compound & symmetry & theory & formation energy per atom [eV/atom] \\
\hline
AsLa3S2 & Immm, orthorhombic & r2SCAN+rVV10 & -2.27 \\
Ru2TaY & P4/mmm, tetragonal & r2SCAN & -0.46 \\
Ag3Ce2LiS6 & C2/m, monoclinic & r2SCAN & -1.22 \\
ordered Mg0.5Cd0.5S & Pmn21, orthorhombic & r2SCAN & -1.15 \\
Nd2S5Sn & Pbam, orthorhombic & r2SCAN & -1.69 \\
GeNPtSr2 & P21/m, monoclinic & r2SCAN & -0.81 \\
BaInSe2 & P21/c & r2SCAN+rVV10 & -1.39 \\
AuGaHf4N2 & P-6m2, hexagonal & r2SCAN & -1.20 \\